First-principles data

Crystal; Space group; Case; Theory; Remark; Result
Ti4CrMnInAl; Pmm2, No. 25; -; r²SCAN; -; net magnetic moment μ 0.1 μB per atom
PmUSn3; Cmmm, No. 65; -; r²SCAN; -; ΔEf -0.5 eV atom⁻¹
Th3Ga2P2; R-3m, No. 166; -; r²SCAN; -; ΔEf -1.3 eV atom⁻¹
BaY2WTe6; P63/m; -; r²SCAN; -; atomic volume 38 Å^3/atom
MnFe5B3; C2/m, No. 12; -; r²SCAN; -; "largest atom-resolved magnetic moment 2.95 Bohr magnetons; magnetisation μ0M 1.95 T; magnitude of the spin polarization at the Fermi level 36 %; FM stabilisation energy against the most favourable competing order 18 meV per magnetic atom"
Ag3Mn(NO3)F6; P1, No. 1; -; r²SCAN; the magnetic order is undecided; "largest atom-resolved magnetic moment 2.46 Bohr magnetons; magnetisation μ0M 0.19 T; FM stabilisation energy against the most favourable competing order -1 meV per magnetic atom"
Ni18O17(OH)2; R-3m, No. 166; -; r²SCAN+U+rVV10; -; "mass per unit volume 6.56 g cm⁻³; energy relative to competing phases 5 meV atom⁻¹"
MgBe2H6; C2/c, No. 15; species: H2, start: crystal; r²SCANh; the crystal is unstable; energy cost of H2 loss 0.24 eV per molecule